K3La2O6Tl (space group C2/m, no. 12); r2SCAN meta-GGA; formation energy from the elements: -2.26 eV per atom
La7Zr (space group Fm-3m, no. 225); r2SCAN meta-GGA; formation energy from the elements: 0.10 eV per atom
NiTi3 (space group Pm-3n, no. 223); r2SCAN meta-GGA; formation energy from the elements: -0.18 eV per atom
Al2Au5Cu2 (space group P1, no. 1); r2SCAN meta-GGA; formation energy from the elements: -0.20 eV per atom
IrRhSi2Y2 (space group Pmc2_1, no. 26); r2SCAN meta-GGA; formation energy from the elements: -1.13 eV per atom
MnMoO6W (space group Pc, no. 7); r2SCAN+U; formation energy from the elements: -2.12 eV per atom
LaMgAuZn2 (space group Imm2); r2SCAN meta-GGA; formation energy from the elements: -0.49 eV per atom
CaGe3Ru (space group I4mm, no. 107); r2SCAN meta-GGA; formation energy from the elements: -0.40 eV per atom
Ni21Sn2B6 (space group Fm-3m); r2SCAN meta-GGA; formation energy from the elements: -0.26 eV per atom
Mg2Pd6P (space group Immm); r2SCAN meta-GGA; formation energy from the elements: -0.61 eV per atom
Co2Sc3Sn4 (space group C2/m, no. 12); r2SCAN meta-GGA; formation energy from the elements: -0.42 eV per atom
MgAg2Zn2Ga2 (space group C2/m); r2SCAN meta-GGA; formation energy from the elements: -0.02 eV per atom